Relaxed structures from a DFT study of these cases:
- RuO4 adsorbed on hydroxylated monoclinic HfO2(-111), with 2.3 terminal OH and 2.3 bridging OH per nm²
- the reaction O-H* + RuO4 → O-RuO3(OH)* on hydroxylated monoclinic HfO2(-111), with 2.3 terminal OH and 2.3 bridging OH per nm²

They can include metastable forms and reference structures, such as a clean host or a free molecule. Learned potentials proposed many of the starting structures, and made any amorphous part.

A slab (H12Hf36O82Ru), relaxed in r2SCAN+rVV10 with the first 45 atoms held:
131
Lattice="11.8704 0 0 -4.9449 11.0328 0 0 0 27.5" pbc="T T F"
H 5.751 0.775 6.004
H 0.148 4.439 6
H 6.411 8.122 6.001
O 6.536 0.742 6.556
O 0.933 4.409 6.553
O 7.196 8.091 6.554
H 7.313 2.317 6.789
H 1.708 5.995 6.787
H -3.897 9.674 6.787
O 7.827 3.063 7.194
O 2.221 6.74 7.193
O -3.384 10.418 7.194
O 10.59 0.437 7.717
O 4.985 4.115 7.717
O -0.62 7.793 7.717
O 4.18 0.523 7.891
O -1.425 4.201 7.891
O 4.84 7.878 7.891
O 1.743 1.992 8.309
Hf 9.5 2.307 8.263
O 8.008 5.67 8.308
Hf 3.895 5.984 8.263
O 2.403 9.348 8.307
Hf -1.71 9.662 8.263
Hf 6.26 0.164 8.485
O 8.253 0.694 8.528
Hf 3.756 2.563 8.468
Hf 0.655 3.841 8.484
O 2.648 4.372 8.528
Hf -1.849 6.241 8.467
Hf 6.92 7.519 8.484
O -2.957 8.05 8.527
Hf 4.416 9.918 8.467
Hf 0.508 0.409 8.787
Hf 6.774 4.087 8.787
Hf 1.168 7.764 8.787
O 5.817 2.116 9.188
O 0.213 5.793 9.187
O 6.478 9.47 9.187
O -0.556 2.245 9.378
O 5.71 5.923 9.378
O 0.104 9.6 9.378
O 8.502 3.201 9.728
O 2.897 6.879 9.728
O -2.708 10.556 9.728
O 3.704 2.763 10.435
O -1.909 6.441 10.429
O 4.354 10.128 10.439
O 6.626 0.155 10.803
O 1.002 3.817 10.788
O 7.272 7.503 10.786
O 0.201 0.306 10.944
O 6.477 3.969 10.944
O 0.868 7.661 10.936
Hf 5.496 1.973 11.292
Hf -0.115 5.655 11.29
Hf 6.142 9.339 11.309
Hf 6 5.952 11.539
Hf 0.394 9.641 11.541
O 4.224 0.417 11.602
Hf -0.274 2.279 11.587
O -1.383 4.092 11.624
O 4.883 7.758 11.606
O 9.617 1.678 11.693
O 4.025 5.344 11.669
Hf 2.908 7.161 11.747
O -1.581 9.048 11.675
Hf -2.705 10.857 11.749
Hf 8.522 3.496 11.751
Hf 8.387 0.097 12.019
Hf 2.752 3.791 11.977
Hf -2.85 7.489 11.969
O 1.766 1.8 12.359
O 8.048 5.469 12.353
O 2.432 9.144 12.366
O 7.237 1.951 12.547
O 1.623 5.618 12.484
O -3.977 9.319 12.496
O -1.049 6.704 12.826
O 4.553 2.975 12.854
O 5.192 10.319 12.871
O -0.308 2.521 13.619
O 5.992 6.203 13.565
O 0.394 9.942 13.573
O 3.197 7.139 13.883
O -2.401 10.881 13.916
O 8.832 3.531 13.956
O 2.435 3.674 14.072
O -3.177 7.375 14.051
O 3.113 11.016 14.155
Hf 1.436 1.684 14.504
Hf 7.746 5.382 14.501
Hf 2.136 9.01 14.489
O -0.004 5.128 14.742
Hf 7.594 1.966 14.752
Hf 4.484 3.217 14.808
Hf 1.99 5.606 14.794
Hf -1.106 6.95 14.782
O 6.269 8.708 14.768
Hf -3.616 9.289 14.814
O 5.636 1.416 14.866
Hf 5.155 10.454 14.916
O 0.245 0.075 15.03
O 6.512 3.784 14.98
Hf 5 7.091 15.042
O 0.91 7.47 14.976
Hf -0.606 10.835 15.035
Hf -1.255 3.598 15.142
O 9.744 1.55 15.424
O 4.068 5.223 15.425
O -1.531 8.959 15.414
O -2.337 5.458 15.525
O 3.894 8.86 15.528
O 3.269 1.664 15.551
O 0.521 2.792 16.046
O 6.696 6.37 16.096
O 1.089 10.037 16.106
H 1.018 3.512 16.515
H 7.209 7.123 16.499
H 1.652 10.684 16.56
O 1.714 5.086 16.74
O 7.992 8.647 16.723
O 7.634 1.576 16.793
O 4.702 10.828 17.042
O 9.827 3.231 17.098
H 2.491 5.074 17.303
H -3.107 8.615 17.294
H 7.038 1.942 17.452
Ru 9.804 1.485 17.559
O -0.449 1.384 18.004
O 8.945 1.553 19.007

A slab (H12Hf36O82Ru), relaxed in r2SCAN+rVV10 with the first 45 atoms held:
131
Lattice="11.8704 0 0 -4.9449 11.0328 0 0 0 27.5" pbc="T T F"
H 5.751 0.775 6.004
H 0.148 4.439 6
H 6.411 8.122 6.001
O 6.536 0.742 6.556
O 0.933 4.409 6.553
O 7.196 8.091 6.554
H 7.313 2.317 6.789
H 1.708 5.995 6.787
H -3.897 9.674 6.787
O 7.827 3.063 7.194
O 2.221 6.74 7.193
O -3.384 10.418 7.194
O 10.59 0.437 7.717
O 4.985 4.115 7.717
O -0.62 7.793 7.717
O 4.18 0.523 7.891
O -1.425 4.201 7.891
O 4.84 7.878 7.891
O 1.743 1.992 8.309
Hf 9.5 2.307 8.263
O 8.008 5.67 8.308
Hf 3.895 5.984 8.263
O 2.403 9.348 8.307
Hf -1.71 9.662 8.263
Hf 6.26 0.164 8.485
O 8.253 0.694 8.528
Hf 3.756 2.563 8.468
Hf 0.655 3.841 8.484
O 2.648 4.372 8.528
Hf -1.849 6.241 8.467
Hf 6.92 7.519 8.484
O -2.957 8.05 8.527
Hf 4.416 9.918 8.467
Hf 0.508 0.409 8.787
Hf 6.774 4.087 8.787
Hf 1.168 7.764 8.787
O 5.817 2.116 9.188
O 0.213 5.793 9.187
O 6.478 9.47 9.187
O -0.556 2.245 9.378
O 5.71 5.923 9.378
O 0.104 9.6 9.378
O 8.502 3.201 9.728
O 2.897 6.879 9.728
O -2.708 10.556 9.728
O 3.699 2.766 10.434
O -1.903 6.448 10.433
O 4.355 10.117 10.436
O 6.615 0.146 10.789
O 1.01 3.829 10.788
O 7.27 7.506 10.789
O 0.205 0.298 10.94
O 6.469 3.975 10.941
O 0.865 7.655 10.936
Hf 5.493 1.974 11.295
Hf -0.113 5.658 11.296
Hf 6.145 9.336 11.306
Hf -0.266 2.278 11.544
Hf 0.39 9.633 11.54
O 4.223 0.412 11.618
O -1.38 4.092 11.61
Hf 5.998 5.956 11.56
O 4.885 7.765 11.623
O 9.629 1.68 11.676
Hf 8.513 3.493 11.746
O 4.021 5.359 11.681
O -1.59 9.037 11.672
Hf 2.912 7.172 11.754
Hf -2.702 10.847 11.752
Hf 8.372 0.113 11.994
Hf 2.757 3.796 11.984
Hf -2.853 7.475 11.982
O 8.043 5.475 12.338
O 1.773 1.793 12.352
O 2.419 9.146 12.358
O 7.239 1.946 12.505
O 1.637 5.638 12.506
O -3.982 9.303 12.515
O 4.549 3 12.843
O -1.057 6.686 12.845
O 5.208 10.352 12.861
O -0.271 2.549 13.569
O 5.989 6.194 13.595
O 0.361 9.881 13.577
O 8.808 3.525 13.907
O -2.416 10.873 13.921
O 3.217 7.22 13.95
O 2.422 3.658 14.079
O -3.185 7.338 14.079
O 3.085 11.009 14.09
Hf 1.471 1.686 14.502
Hf 7.747 5.345 14.488
Hf 2.099 9.039 14.497
O 5.592 1.378 14.742
O 0.002 5.078 14.733
Hf 7.585 1.928 14.794
Hf 4.495 3.199 14.805
Hf 1.99 5.606 14.802
Hf -1.115 6.893 14.807
O 6.211 8.745 14.801
Hf -3.645 9.273 14.809
Hf 5.152 10.607 14.857
O 0.24 0.102 14.966
Hf -1.253 3.484 15.027
O 6.51 3.755 14.992
O 0.896 7.453 15
Hf -0.62 10.821 15.038
Hf 5.007 7.105 15.107
O 9.661 1.6 15.382
O 4.062 5.21 15.397
O -1.57 8.923 15.415
O 3.258 1.658 15.572
O -2.325 5.338 15.56
O 3.844 9.047 15.641
O 0.418 2.717 16.093
O 6.771 6.331 16.068
O 1.055 10.067 16.095
H 0.934 3.458 16.503
H 7.249 7.073 16.513
H 1.579 10.81 16.498
O 7.329 1.306 16.721
O 1.708 5.041 16.733
O 7.942 8.704 16.752
O 5.326 10.412 17.183
H 8.126 1.289 17.257
H 2.5 5.003 17.277
H -3.135 8.685 17.295
O 4.764 7.478 17.365
Ru 4.495 9.095 17.917
O 2.87 9.433 18.145
O 5.153 9.061 19.461

A slab (H12Hf36O82Ru), relaxed in r2SCAN+rVV10 with the first 45 atoms held:
131
Lattice="11.8704 0 0 -4.9449 11.0328 0 0 0 27.5" pbc="T T F"
H 5.751 0.775 6.004
H 0.148 4.439 6
H 6.411 8.122 6.001
O 6.536 0.742 6.556
O 0.933 4.409 6.553
O 7.196 8.091 6.554
H 7.313 2.317 6.789
H 1.708 5.995 6.787
H -3.897 9.674 6.787
O 7.827 3.063 7.194
O 2.221 6.74 7.193
O -3.384 10.418 7.194
O 10.59 0.437 7.717
O 4.985 4.115 7.717
O -0.62 7.793 7.717
O 4.18 0.523 7.891
O -1.425 4.201 7.891
O 4.84 7.878 7.891
O 1.743 1.992 8.309
Hf 9.5 2.307 8.263
O 8.008 5.67 8.308
Hf 3.895 5.984 8.263
O 2.403 9.348 8.307
Hf -1.71 9.662 8.263
Hf 6.26 0.164 8.485
O 8.253 0.694 8.528
Hf 3.756 2.563 8.468
Hf 0.655 3.841 8.484
O 2.648 4.372 8.528
Hf -1.849 6.241 8.467
Hf 6.92 7.519 8.484
O -2.957 8.05 8.527
Hf 4.416 9.918 8.467
Hf 0.508 0.409 8.787
Hf 6.774 4.087 8.787
Hf 1.168 7.764 8.787
O 5.817 2.116 9.188
O 0.213 5.793 9.187
O 6.478 9.47 9.187
O -0.556 2.245 9.378
O 5.71 5.923 9.378
O 0.104 9.6 9.378
O 8.502 3.201 9.728
O 2.897 6.879 9.728
O -2.708 10.556 9.728
O 3.694 2.762 10.437
O -1.905 6.444 10.433
O 4.363 10.125 10.433
O 6.61 0.151 10.789
O 1.009 3.823 10.79
O 7.276 7.507 10.788
O 0.205 0.299 10.936
O 6.471 3.976 10.94
O 0.864 7.652 10.941
Hf 5.484 1.981 11.306
Hf -0.112 5.652 11.294
Hf 6.152 9.336 11.296
Hf -0.271 2.277 11.54
Hf 5.999 5.955 11.543
O 4.225 0.41 11.623
O -1.383 4.09 11.618
O 4.886 7.77 11.61
Hf 0.393 9.633 11.559
O 9.62 1.682 11.671
O 4.023 5.357 11.676
Hf 2.908 7.171 11.746
O -1.584 9.036 11.681
Hf 8.507 3.492 11.753
Hf -2.693 10.85 11.753
Hf 8.357 0.12 11.982
Hf 2.766 3.791 11.994
Hf -2.848 7.473 11.984
O 2.437 9.152 12.337
O 1.759 1.79 12.359
O 8.039 5.47 12.351
O 7.228 1.947 12.515
O 1.634 5.624 12.505
O -3.968 9.316 12.507
O -1.056 6.677 12.843
O 5.208 10.364 12.845
O 4.549 2.997 12.862
O -0.3 2.525 13.576
O 5.994 6.227 13.569
O 0.384 9.872 13.595
O 8.794 3.518 13.921
O 3.204 7.203 13.906
O -2.388 10.898 13.951
O 2.425 3.653 14.089
O -3.183 7.335 14.079
O 3.08 11.015 14.079
Hf 1.438 1.684 14.498
Hf 7.736 5.363 14.502
Hf 2.142 9.022 14.488
O -0.013 5.055 14.741
O 6.267 8.756 14.733
O 5.55 1.39 14.803
Hf 7.565 1.917 14.81
Hf 1.98 5.605 14.793
Hf -1.109 6.876 14.805
Hf -3.614 9.284 14.802
Hf 5.15 10.571 14.807
Hf 4.491 3.251 14.857
O 0.235 0.098 15
Hf -1.28 3.466 15.038
O 6.505 3.779 14.967
Hf 5.013 7.162 15.027
O 0.905 7.433 14.992
Hf -0.598 10.782 15.107
O 9.64 1.568 15.415
O 4.056 5.278 15.382
O -1.544 8.887 15.396
O 3.182 1.692 15.643
O -2.347 5.335 15.572
O 3.94 9.015 15.56
O 0.395 2.713 16.094
O 6.683 6.395 16.093
O 1.166 10.008 16.068
H 0.919 3.457 16.496
H 7.199 7.136 16.503
H 1.642 10.75 16.515
O 1.723 4.981 16.72
O -3.897 8.719 16.733
O 7.282 1.349 16.753
O 4.659 3.059 17.184
H 8.075 1.33 17.295
H 2.52 4.963 17.256
H -3.106 8.683 17.277
O 4.105 0.122 17.362
Ru 3.831 1.738 17.914
O 2.205 2.074 18.142
O 4.487 1.703 19.46

A slab (H12Hf36O82Ru), relaxed in r2SCAN+rVV10 with the first 45 atoms held:
131
Lattice="11.8704 0 0 -4.9449 11.0328 0 0 0 27.5" pbc="T T F"
H 5.751 0.775 6.004
H 0.148 4.439 6
H 6.411 8.122 6.001
O 6.536 0.742 6.556
O 0.933 4.409 6.553
O 7.196 8.091 6.554
H 7.313 2.317 6.789
H 1.708 5.995 6.787
H -3.897 9.674 6.787
O 7.827 3.063 7.194
O 2.221 6.74 7.193
O -3.384 10.418 7.194
O 10.59 0.437 7.717
O 4.985 4.115 7.717
O -0.62 7.793 7.717
O 4.18 0.523 7.891
O -1.425 4.201 7.891
O 4.84 7.878 7.891
O 1.743 1.992 8.309
Hf 9.5 2.307 8.263
O 8.008 5.67 8.308
Hf 3.895 5.984 8.263
O 2.403 9.348 8.307
Hf -1.71 9.662 8.263
Hf 6.26 0.164 8.485
O 8.253 0.694 8.528
Hf 3.756 2.563 8.468
Hf 0.655 3.841 8.484
O 2.648 4.372 8.528
Hf -1.849 6.241 8.467
Hf 6.92 7.519 8.484
O -2.957 8.05 8.527
Hf 4.416 9.918 8.467
Hf 0.508 0.409 8.787
Hf 6.774 4.087 8.787
Hf 1.168 7.764 8.787
O 5.817 2.116 9.188
O 0.213 5.793 9.187
O 6.478 9.47 9.187
O -0.556 2.245 9.378
O 5.71 5.923 9.378
O 0.104 9.6 9.378
O 8.502 3.201 9.728
O 2.897 6.879 9.728
O -2.708 10.556 9.728
O 3.699 2.768 10.435
O -1.904 6.448 10.433
O 4.358 10.12 10.435
O 6.615 0.145 10.789
O 1.01 3.826 10.786
O 7.272 7.509 10.791
O 0.207 0.299 10.941
O 6.469 3.977 10.941
O 0.865 7.654 10.938
Hf 5.493 1.977 11.295
Hf -0.113 5.656 11.295
Hf 6.145 9.335 11.304
Hf -0.266 2.278 11.544
Hf 0.391 9.632 11.545
O 4.224 0.413 11.613
O -1.381 4.092 11.608
Hf 5.995 5.959 11.559
O 4.882 7.766 11.615
O 9.629 1.679 11.677
Hf 8.512 3.492 11.745
O 4.021 5.357 11.679
O -1.588 9.037 11.672
Hf 2.909 7.17 11.756
Hf -2.698 10.85 11.752
Hf 8.368 0.115 11.991
Hf 2.757 3.797 11.985
Hf -2.85 7.476 11.982
O 8.039 5.475 12.339
O 1.776 1.795 12.354
O 2.423 9.144 12.361
O 7.237 1.95 12.502
O 1.632 5.63 12.505
O -3.977 9.306 12.519
O 4.549 3.001 12.847
O -1.056 6.684 12.848
O 5.207 10.349 12.856
O -0.267 2.556 13.569
O 5.983 6.217 13.594
O 0.36 9.882 13.58
O 8.812 3.522 13.906
O 3.212 7.19 13.939
O -2.398 10.874 13.918
O 2.433 3.665 14.085
O -3.18 7.34 14.083
O 3.08 11.021 14.082
Hf 1.476 1.685 14.501
Hf 7.748 5.344 14.478
Hf 2.118 9.032 14.503
O 5.592 1.385 14.75
O -0.001 5.076 14.742
Hf 7.588 1.927 14.797
Hf 4.497 3.207 14.81
Hf 1.991 5.604 14.81
Hf -1.111 6.889 14.81
O 6.242 8.742 14.786
Hf -3.633 9.284 14.794
Hf 5.14 10.585 14.845
O 0.249 0.101 14.936
Hf -1.253 3.477 15.029
O 6.51 3.761 14.98
O 0.897 7.45 15.005
Hf -0.605 10.82 15.045
Hf 5.006 7.133 15.104
O 9.662 1.589 15.389
O 4.068 5.232 15.432
O -1.587 8.923 15.44
O 3.26 1.66 15.575
O -2.33 5.336 15.559
O 3.881 9.034 15.553
O 0.418 2.708 16.095
O 6.771 6.319 16.063
O 1.07 10.062 16.101
H 0.934 3.452 16.503
H 7.26 7.047 16.504
H 1.592 10.809 16.5
O 7.322 1.319 16.725
O 1.702 5.022 16.739
O 7.88 8.758 16.781
O 5.658 10.496 17.17
H 8.12 1.284 17.261
H 2.494 4.982 17.281
H -3.211 8.754 17.346
O 5.175 7.706 17.482
Ru 5.448 9.2 18.255
O 4.059 9.536 19.134
O 6.701 9.106 19.362

A slab (H12Hf36O82Ru), relaxed in r2SCAN+rVV10 with the first 45 atoms held:
131
Lattice="11.8704 0 0 -4.9449 11.0328 0 0 0 27.5" pbc="T T F"
H 5.751 0.775 6.004
H 0.148 4.439 6
H 6.411 8.122 6.001
O 6.536 0.742 6.556
O 0.933 4.409 6.553
O 7.196 8.091 6.554
H 7.313 2.317 6.789
H 1.708 5.995 6.787
H -3.897 9.674 6.787
O 7.827 3.063 7.194
O 2.221 6.74 7.193
O -3.384 10.418 7.194
O 10.59 0.437 7.717
O 4.985 4.115 7.717
O -0.62 7.793 7.717
O 4.18 0.523 7.891
O -1.425 4.201 7.891
O 4.84 7.878 7.891
O 1.743 1.992 8.309
Hf 9.5 2.307 8.263
O 8.008 5.67 8.308
Hf 3.895 5.984 8.263
O 2.403 9.348 8.307
Hf -1.71 9.662 8.263
Hf 6.26 0.164 8.485
O 8.253 0.694 8.528
Hf 3.756 2.563 8.468
Hf 0.655 3.841 8.484
O 2.648 4.372 8.528
Hf -1.849 6.241 8.467
Hf 6.92 7.519 8.484
O -2.957 8.05 8.527
Hf 4.416 9.918 8.467
Hf 0.508 0.409 8.787
Hf 6.774 4.087 8.787
Hf 1.168 7.764 8.787
O 5.817 2.116 9.188
O 0.213 5.793 9.187
O 6.478 9.47 9.187
O -0.556 2.245 9.378
O 5.71 5.923 9.378
O 0.104 9.6 9.378
O 8.502 3.201 9.728
O 2.897 6.879 9.728
O -2.708 10.556 9.728
O 3.695 2.764 10.43
O -1.911 6.451 10.439
O 4.365 10.118 10.434
O 6.607 0.139 10.788
O 1.006 3.825 10.786
O 7.287 7.51 10.803
O 0.211 0.291 10.944
O 6.473 3.984 10.936
O 0.862 7.661 10.945
Hf 5.49 1.978 11.29
Hf -0.123 5.661 11.309
Hf 6.157 9.328 11.292
Hf -0.265 2.275 11.539
Hf 5.999 5.963 11.541
O 4.222 0.414 11.624
O -1.382 4.081 11.606
O 4.884 7.772 11.602
Hf 0.386 9.634 11.587
O 9.63 1.667 11.669
Hf 8.514 3.483 11.747
O 4.024 5.37 11.675
Hf 2.9 7.18 11.749
O -1.593 9.033 11.693
Hf -2.689 10.851 11.751
Hf 8.357 0.114 11.977
Hf 2.755 3.812 11.969
Hf -2.823 7.452 12.019
O 1.782 1.792 12.353
O 8.037 5.466 12.366
O 2.426 9.156 12.359
O 7.228 1.941 12.484
O 1.629 5.642 12.496
O -3.973 9.306 12.547
O 4.556 3.027 12.826
O -1.073 6.641 12.871
O 5.213 10.33 12.854
O -0.273 2.526 13.565
O 5.999 6.265 13.573
O 0.352 9.876 13.619
O 8.803 3.462 13.883
O 3.204 7.203 13.916
O -2.378 10.886 13.956
O 2.428 3.698 14.052
O 3.095 11.029 14.072
O -3.152 7.339 14.154
Hf 1.481 1.704 14.501
Hf 7.741 5.333 14.489
Hf 2.097 9.039 14.503
O 5.601 1.45 14.743
Hf 7.596 1.928 14.795
Hf 4.499 3.272 14.782
O 0.004 5.031 14.769
Hf 1.989 5.612 14.815
Hf -3.616 9.321 14.752
Hf 5.144 10.573 14.808
Hf -1.11 6.777 14.915
O 6.296 8.771 14.866
O 0.247 0.106 14.98
Hf -1.265 3.414 15.042
O 6.516 3.793 14.976
Hf 5 7.157 15.035
O 0.906 7.43 15.03
Hf -0.595 10.953 15.142
O 9.673 1.545 15.425
O 4.074 5.282 15.415
O -1.466 8.905 15.425
O 3.268 1.78 15.525
O 9.499 5.183 15.527
O 3.929 9.019 15.551
O 1.181 10.146 16.047
O 0.43 2.692 16.096
O 6.694 6.36 16.106
H 0.943 3.445 16.499
H 1.678 10.866 16.515
H 7.257 7.008 16.559
O 7.32 1.409 16.74
O 1.727 4.97 16.724
O -3.576 8.93 16.793
O -1.563 7.15 17.043
O -1.385 10.586 17.099
H 8.098 1.397 17.303
H 2.499 4.939 17.295
H 7.699 9.294 17.454
Ru -1.407 8.84 17.559
O 0.209 8.738 18.009
O -2.272 8.908 19.005

A slab (H12Hf36O82Ru), relaxed in r2SCAN+rVV10 with the first 45 atoms held:
131
Lattice="11.8704 0 0 -4.9449 11.0328 0 0 0 27.5" pbc="T T F"
H 5.751 0.775 6.004
H 0.148 4.439 6
H 6.411 8.122 6.001
O 6.536 0.742 6.556
O 0.933 4.409 6.553
O 7.196 8.091 6.554
H 7.313 2.317 6.789
H 1.708 5.995 6.787
H -3.897 9.674 6.787
O 7.827 3.063 7.194
O 2.221 6.74 7.193
O -3.384 10.418 7.194
O 10.59 0.437 7.717
O 4.985 4.115 7.717
O -0.62 7.793 7.717
O 4.18 0.523 7.891
O -1.425 4.201 7.891
O 4.84 7.878 7.891
O 1.743 1.992 8.309
Hf 9.5 2.307 8.263
O 8.008 5.67 8.308
Hf 3.895 5.984 8.263
O 2.403 9.348 8.307
Hf -1.71 9.662 8.263
Hf 6.26 0.164 8.485
O 8.253 0.694 8.528
Hf 3.756 2.563 8.468
Hf 0.655 3.841 8.484
O 2.648 4.372 8.528
Hf -1.849 6.241 8.467
Hf 6.92 7.519 8.484
O -2.957 8.05 8.527
Hf 4.416 9.918 8.467
Hf 0.508 0.409 8.787
Hf 6.774 4.087 8.787
Hf 1.168 7.764 8.787
O 5.817 2.116 9.188
O 0.213 5.793 9.187
O 6.478 9.47 9.187
O -0.556 2.245 9.378
O 5.71 5.923 9.378
O 0.104 9.6 9.378
O 8.502 3.201 9.728
O 2.897 6.879 9.728
O -2.708 10.556 9.728
O 3.698 2.769 10.434
O -1.907 6.448 10.438
O 4.362 10.121 10.434
O 6.613 0.148 10.782
O 1.006 3.829 10.792
O 7.279 7.502 10.794
O 0.207 0.298 10.94
O 6.47 3.979 10.938
O 0.867 7.655 10.941
Hf 5.491 1.976 11.294
Hf -0.127 5.663 11.311
Hf 6.158 9.331 11.297
Hf -0.268 2.278 11.546
Hf 6 5.957 11.548
Hf 0.393 9.633 11.546
O 4.222 0.415 11.606
O -1.384 4.088 11.618
O 4.887 7.77 11.61
O 9.625 1.682 11.673
O 4.019 5.359 11.676
Hf 2.911 7.177 11.746
O -1.581 9.036 11.688
Hf 8.507 3.494 11.752
Hf -2.698 10.848 11.752
Hf 8.362 0.121 11.98
Hf 2.756 3.793 11.98
Hf -2.837 7.466 12.009
O 1.771 1.795 12.354
O 8.029 5.47 12.364
O 2.435 9.152 12.351
O 7.231 1.948 12.499
O 1.636 5.631 12.509
O -3.969 9.303 12.514
O 4.546 3.004 12.848
O 5.215 10.363 12.845
O -1.066 6.662 12.87
O -0.279 2.531 13.578
O 5.973 6.213 13.583
O 0.396 9.929 13.569
O 8.793 3.507 13.912
O 3.219 7.206 13.912
O -2.408 10.891 13.92
O 2.417 3.662 14.085
O -3.18 7.33 14.111
O 3.09 11.024 14.077
Hf 1.47 1.681 14.508
Hf 7.726 5.351 14.512
Hf 2.14 9.049 14.497
Hf 1.984 5.62 14.749
O 6.259 8.748 14.749
O 5.594 1.399 14.75
Hf 7.588 1.924 14.809
Hf 4.492 3.213 14.81
O -0.004 5.063 14.759
Hf -3.618 9.284 14.811
Hf 5.159 10.574 14.808
Hf -1.125 6.884 14.884
O 0.905 7.461 14.885
O 0.246 0.098 15.013
Hf -1.27 3.468 15.033
O 6.5 3.771 15.012
Hf 5.008 7.153 15.049
Hf -0.601 10.831 15.032
O 9.665 1.57 15.412
O 4.027 5.241 15.416
O -1.545 8.946 15.393
O 3.259 1.674 15.575
O -2.367 5.293 15.561
O 3.931 9.034 15.557
O 0.414 2.712 16.108
O 6.677 6.386 16.104
O 1.069 10.055 16.099
H 0.909 3.446 16.53
H 7.199 7.132 16.506
H 1.587 10.798 16.51
O 7.305 1.314 16.73
O 7.98 8.675 16.733
O 1.684 5.18 16.781
O -0.527 6.76 17.116
H 2.538 5.059 17.211
H 8.088 1.277 17.286
H -3.105 8.628 17.283
O 2.188 7.647 17.537
Ru 0.753 7.085 18.219
O 0.164 8.372 19.127
O 1.002 5.841 19.321

A slab (H12Hf36O78), relaxed in r2SCAN+rVV10 with the first 45 atoms held:
126
Lattice="11.8704 0 0 -4.9449 11.0328 0 0 0 27.5" pbc="T T F"
H 5.751 0.775 6.004
H 0.148 4.439 6
H 6.411 8.122 6.001
O 6.536 0.742 6.556
O 0.933 4.409 6.553
O 7.196 8.091 6.554
H 7.313 2.317 6.789
H 1.708 5.995 6.787
H -3.897 9.674 6.787
O 7.827 3.063 7.194
O 2.221 6.74 7.193
O -3.384 10.418 7.194
O 10.59 0.437 7.717
O 4.985 4.115 7.717
O -0.62 7.793 7.717
O 4.18 0.523 7.891
O -1.425 4.201 7.891
O 4.84 7.878 7.891
O 1.743 1.992 8.309
Hf 9.5 2.307 8.263
O 8.008 5.67 8.308
Hf 3.895 5.984 8.263
O 2.403 9.348 8.307
Hf -1.71 9.662 8.263
Hf 6.26 0.164 8.485
O 8.253 0.694 8.528
Hf 3.756 2.563 8.468
Hf 0.655 3.841 8.484
O 2.648 4.372 8.528
Hf -1.849 6.241 8.467
Hf 6.92 7.519 8.484
O -2.957 8.05 8.527
Hf 4.416 9.918 8.467
Hf 0.508 0.409 8.787
Hf 6.774 4.087 8.787
Hf 1.168 7.764 8.787
O 5.817 2.115 9.188
O 0.213 5.793 9.187
O 6.478 9.47 9.187
O -0.555 2.245 9.378
O 5.71 5.923 9.378
O 0.105 9.6 9.378
O 8.502 3.201 9.728
O 2.897 6.879 9.728
O -2.708 10.556 9.728
O 3.696 2.761 10.43
O -1.903 6.432 10.429
O 4.368 10.137 10.442
O 6.616 0.141 10.803
O 1.004 3.828 10.779
O 7.277 7.532 10.788
O 0.206 0.293 10.941
O 6.458 3.97 10.938
O 0.862 7.659 10.943
Hf 5.501 1.981 11.293
Hf -0.105 5.649 11.294
Hf 6.134 9.338 11.285
Hf -0.276 2.278 11.544
Hf 6.003 5.96 11.543
O 4.231 0.41 11.604
O -1.383 4.088 11.617
O 4.876 7.775 11.568
Hf 0.383 9.625 11.587
O 9.628 1.667 11.695
O 4.03 5.364 11.696
O -1.607 9.035 11.686
Hf -2.673 10.878 11.73
Hf 8.504 3.504 11.776
Hf 2.91 7.181 11.764
Hf 8.358 0.114 12.003
Hf 2.757 3.806 11.971
Hf -2.844 7.429 11.964
O 1.764 1.805 12.337
O 8.019 5.471 12.328
O 2.423 9.158 12.363
O 7.23 1.944 12.509
O 1.63 5.634 12.49
O -3.975 9.326 12.539
O 4.534 2.99 12.835
O -1.055 6.674 12.841
O 5.227 10.304 12.896
O 6.006 6.341 13.549
O -0.287 2.529 13.574
O 0.325 9.824 13.632
O 8.806 3.497 13.932
O 3.183 7.205 13.934
O -2.355 10.925 13.901
O -3.185 7.331 14.049
O 2.409 3.681 14.053
O 3.085 11.012 14.091
Hf 1.471 1.723 14.492
Hf 2.137 9.02 14.515
Hf 7.665 5.414 14.612
Hf -3.596 9.32 14.588
O -0.021 5.066 14.717
O 5.568 1.373 14.766
Hf 7.586 1.919 14.806
Hf 4.481 3.234 14.794
Hf 1.979 5.624 14.792
Hf -1.134 6.87 14.809
O 6.485 3.739 14.937
Hf 5.166 10.576 14.858
O 0.3 0.111 15.02
Hf -1.276 3.476 15.029
O 0.867 7.449 15.035
Hf 5.09 7.113 15.127
O 6.377 8.814 15.059
Hf -0.603 10.859 15.138
O 9.673 1.55 15.432
O 4.04 5.236 15.388
O -1.764 8.899 15.502
O 3.23 1.74 15.584
O -2.336 5.341 15.578
O 3.949 9.025 15.567
O 6.634 6.291 16.036
O 0.419 2.728 16.096
O 1.125 10.032 16.093
H 0.929 3.492 16.48
H 1.61 10.766 16.543
O 7.301 1.372 16.744
O 1.693 5.02 16.722
H 8.091 1.355 17.289
H 2.491 4.973 17.254
O -1.174 10.909 17.351
H 3.083 0.542 17.488
H -1.499 10.043 17.629
